Crystal  Space group  System  Functional  Remark  Result  experimental value
trigonal Ta4CN  No. 157  biaxially strained by +0.5% in the (0001) plane  PBEsol  -  perpendicular strain ε⊥ along the (0001) normal -0.379 %  -
TaMo3S8  Pmm2  -2.4% uniaxial strain along [001]  GFN1-xTB (tight binding)  doubtful: it relaxed to a cell whose proportions differ from the given one's by over 8%  atomic volume 17.1 Å³/atom  -
Pb2SnTiO6  Imm2  -  PBEsol  doubtful  CBM effective mass 0.38 mₑ  -
tetragonal LaYAl2O6  No. 123  at 20 gigapascals  MACE-MPA-0+D3(BJ) (machine-learned potential)  -  atomic volume 9.6 Å³/atom  -
MnFeNi6  Pmm2  -  MEAM (force field)  without LO-TO splitting  maximum zone-center phonon frequency (no LO-TO splitting) 290 1/cm  -
monoclinic ZnCr2O2Se2  No. 8  in the ferromagnetic phase  r2SCAN  -  maximum site-projected spin moment 3.064 μB  -
trigonal CdZnO2  No. 156  biaxially strained by -0.5% in the (0001) plane  r2SCAN  -  lattice parameter a 3.378 Å; cell parameter along the c axis 22.66 Å; mass per unit volume 6.224 g cm⁻³; mean distance to the closest neighbouring atom 2.041 Å; shortest O nearest-neighbour distance 1.940 Å; longest O–neighbour distance in the first coordination sphere 2.209 Å  -
ZnSnO2  P4mm  -  HSE06@PBE  -  calculated band gap Eg 2.28 eV  -
IrCo3GeSi3  R3  at 7.5 GPa  PBE  -  atomic volume 11.6 Å³/atom  -
zincblende NbN  No. 216  -  r2SCAN  -  heat of formation -0.86 eV atom⁻¹  NbN (hexagonal): formation enthalpy = -56.8 kcal/mol
tetragonal Zr2CrB2  No. 127  -  PW91  not the ground state  magnetic moment per atom 0.22 μ_B/atom  -
orthorhombic K3Na2Cl5  No. 71  uniaxial strain ε = +0.5% along [010]  HSE06@PBE  -  calculated band gap Eg 6.40 eV  -
AlGe2TaO6  P4/mmm  -  PBE  doubtful: it includes the strain energy of another functional's geometry  heat of formation -1.98 eV atom⁻¹  -
trigonal WMoSSe3  No. 156  -  GFN1-xTB (tight binding)  -  atomic volume 18.8 Å³/atom  -
tetragonal Ga3As2N5  No. 119  -  TPSS  -  atomic volume 13.2 Å³/atom  -
fluorite TiO2  No. 225  -  B3LYP  -  calculated Eg (direct) 3.667 eV  TiO2 (anatase, I41/amd): smallest direct gap = 3.5 eV